pyrite-type SnO₂ [#205], phosphorus on the tin site, 1 in 8
functional: PET-MAD-S 1.6 (machine-learned potential)
substitution energy: 1.48 eV

cubic HfFe₂Ge [#225], neutral iron vacancy, 32-atom cell, from the pure elements
functional: rMS-RPBEl
remark: doubtful: it includes the strain energy of another functional's geometry
formation energy: 1.39 eV

orthorhombic Ca₂MgNi₂ [#71]
functional: r²SCAN
formation energy: -0.09 eV per atom

trigonal CoPd [#156], lithium on the palladium site (site 3 of 6), 16.7% Li
functional: WC
density of states within about 0.4 eV of the Fermi level: 0.952 states/eV per atom
spin polarisation near the Fermi level: -54.10 %
net spin moment of the cell: 11.58 μB
largest spin moment on one atom: 1.841 μB

CoNiAs [P-62m], neutral Co vacancy, 27-atom cell, from the pure elements
functional: r²SCAN
formation energy: -0.63 eV

monoclinic Sr₂Ni₆Sn [#12]
functional: r²SCAN
density of states within about 0.4 eV of the Fermi level: 1.075 states/eV per atom
shear modulus (Hill average): 26.59 GPa
Young's modulus (Hill average): 72.05 GPa
Poisson's ratio (Hill average): 0.355
longitudinal speed of sound in a polycrystal: 4.077 km/s
transverse speed of sound in a polycrystal: 1.934 km/s

monoclinic HfAu₅ [#12]
functional: r²SCAN
density of states within about 0.2 eV of the Fermi level: 0.407 states/eV per atom

orthorhombic SrCaPb [#62]
functional: PBE0-1/3
calculated widest gap near the Fermi level: 1.546 eV
calculated gap between filled and empty levels: 1.546 eV

hexagonal Y₅Ge₃ [#193], tin on the germanium site, 1 in 12
functional: HSE
substitution energy: 0.30 eV

trigonal Co₂PtCu₄Al₃ [#156], neutral cobalt vacancy (11-fold site), 30-atom cell, from the pure elements
functional: MACE-MPA-0 (machine-learned potential)
formation energy: -0.14 eV

tetragonal Na₅HCl₄ [#139], (100) slab, 7.8 Å film
functional: HISS
remark: doubtful: it includes the strain energy of another functional's geometry
surface energy: 0.32 J/m²

hexagonal LaMn₃Rh₃P₄ [#187]
functional: GGA-PBEsol
lattice constant a: 6.814 Å
lattice constant c: 3.633 Å
density: 8.371 g/cm³
mean distance to the nearest neighbour: 2.429 Å
mean distance from La to its 12 nearest neighbours: 2.986 Å

trigonal MgCuSi [#157], neutral silicon vacancy (next to 6 Cu and 3 Mg), 27-atom cell
functional: LDA
density of states within about 0.4 eV of the Fermi level: 0.349 states/eV per atom

CaMgCu [P21/c], (110) surface, 8.3 Å film
functional: r²SCAN
mean distance to the nearest neighbour: 2.694 Å
distance between the film's outermost nuclei: 7.479 Å
shortest distance between two atoms: 2.448 Å

rhombohedral Na₂PdCl₆ [#148], 2D sheet, 2 layers
functional: GGA-PBEsol
calculated smallest direct gap: 1.821 eV

monoclinic V₆Pd₃NiAg₂ [#12]
functional: GGA-PBEsol
calculated band gap: 0.00 eV

orthorhombic EuNiSi₂ [#63], (001) slab, 4.0 Å film
functional: PBEsol+U+SOC
remark: not the ground state
work function: 3.70 eV

orthorhombic Y₄Pd₃Cu [#25], neutral yttrium vacancy (next to 1 Cu and 6 Pd), 32-atom cell, from the pure elements
functional: HSE
remark: doubtful: it includes the strain energy of another functional's geometry
formation energy: 3.15 eV

hexagonal CrCo₇ [#187], neutral cobalt vacancy (site 3 of 3), 24-atom cell
functional: GGA-PBEsol
remark: doubtful
density of states within about 0.4 eV of the Fermi level: 1.119 states/eV per atom
spin polarisation near the Fermi level: -30.77 %
net spin moment of the cell: 19.48 μB
largest spin moment on one atom: 1.707 μB

orthorhombic Ga₂Al₃PAs₄ [#44]
functional: PET-MAD-S 1.6 (machine-learned potential)
formation energy: -0.56 eV per atom

double perovskite MgLa₂RhO₆
functional: r²SCAN
shortest distance between two atoms: 1.979 Å

monoclinic NiBiF₅ [#15], chlorine on the fluorine site (site 1 of 3), 1 in 20
functional: GGA-PBEsol
remark: not the ground state
substitution energy: 2.03 eV

orthorhombic TiCo [#62], (100) slab, 5.2 Å film
functional: MEAM (force field)
surface energy: 2.65 J/m²

tetragonal TiTa₄Mo₅ [#123], (110) slab, 6.8 Å film
functional: r2SCAN+D3(BJ)-ATM
work function: 4.75 eV

trigonal MgHgZnS₃ [#156]
functional: DD-r2SCANH
calculated widest gap near the Fermi level: 2.387 eV
calculated gap between filled and empty levels: 2.387 eV

monoclinic Hf₃NbPt₄Ge₄ [#6]
functional: r²SCAN
volume: 16.5 Å³ per atom

BaSrW2O8 [I-4m2], (100) surface, 3.9 Å film
functional: vdW-DF3-opt1
ionization energy: 7.24 eV

rhombohedral Sc₈Si₃Te₄Se [#166], neutral scandium vacancy (next to 3 Si and 3 Te), 32-atom cell
functional: HSE
density of states within about 0.4 eV of the Fermi level: 0.241 states/eV per atom

cubic Ba₂TaRuO₆ [#225], antimony on the tantalum site, 1 in 4
functional: LDA
remark: doubtful: it includes the strain energy of another functional's geometry
substitution energy: 7.94 eV

Pb3SnSe4 [C2/m], (010) surface, 4.3 Å film
functional: r²SCAN
calculated smallest direct gap: 1.758 eV

hexagonal Zr₅NiSb₃ [#193], scandium on the zirconium site (8-fold site), 1 in 20
functional: r²SCAN
substitution energy: -0.06 eV

hexagonal RaO [#194], (112̄0) slab, 3.9 Å film
functional: r²SCAN
electron affinity: 0.81 eV